Computed values

r²SCAN predicts that the (11-20) As2MgSn surface (space group R3m, rhombohedral) (d_slab = 4.3 Å) has an ionization potential of 5.64 eV.

revPBE gives the (11-20) Al2CaPbSi surface (space group P3m1, trigonal) (d_slab = 4.3 Å) an ionization potential of 3.88 eV.

r²SCAN predicts that a (0001) slab of geikielite (MgO3Ti) (space group R-3, rhombohedral) (d_slab = 18.7 Å) has an ionization potential of 4.50 eV.

GGA-PBE gives the (11-20) AlO3Y surface (space group R-3c, rhombohedral) (d_slab = 8.0 Å) an ionization potential of 6.36 eV.